According to r²SCAN, RbKAuAs in Amm2 has a formation energy of -0.61 eV atom⁻¹.
At the HSE06 level, TiVMo6 in P4/mmm, no. 123 (remark: doubtful: it includes the strain energy of another functional's geometry) shows a formation energy of -0.10 eV atom⁻¹.
At the r2SCAN+D3(BJ) level, KY2NbO6 in R3, no. 146 (remark: doubtful: it includes the strain energy of another functional's geometry) shows a formation energy of -3.29 eV atom⁻¹.
According to PBEsol, TlVTe3 in C2221, no. 20 has a formation energy of -0.22 eV atom⁻¹.
At the HSE06 level, Sc2SiAl in Pmma, no. 51 (remark: doubtful: it includes the strain energy of another functional's geometry) shows a formation energy of -0.52 eV atom⁻¹.
According to BLYP, RuCuP in F-43m, no. 216 has a formation energy of -0.11 eV atom⁻¹.
According to r²SCAN, HfPbO4 in I-4m2, no. 119 has a formation energy of -2.38 eV atom⁻¹.
At the r²SCAN level, Zr2AlN in R3m, no. 160 shows a formation energy of -1.19 eV atom⁻¹.